Simulation summary

Calculations on one H2O molecule in amorphous Si40O70 (SiOₓ, x = 1.75) (most favorable site in one cell, center to nearest glass atom 2.82 Å before insertion, shortest contact after insertion 2.11 Å for H–O) with rev-vdW-DF2 on r2SCAN+rVV10 geometries (remark: not checked against measurements; the glass is a bond-switching model) yield an incorporation energy E_inc (free-gas reference, negative means bound) of -0.53 eV. Calculations on an additional copper atom in the amorphous CaMgSi2O6 matrix (q = -1, midgap Fermi level, mean over the most stable site in each supercell) with DD-PBE0 on r2SCAN geometries (remark: not checked against measurements; a learned potential made the glass) yield a solution energy relative to a free Cu atom of 1.03 eV.